Q: What does DFT (PBE) give for GeO4Ti(010) [Cmmm] (slab thickness = 13.0 Å)?
A: The mean distance to the nearest neighbour is 1.880 Å, the distance between the film's outermost nuclei is 12.50 Å and the shortest distance between two atoms is 1.814 Å.

Q: What does SCAN give for a sheet of BiSbSe3?
A: The electron affinity is 5.1 eV.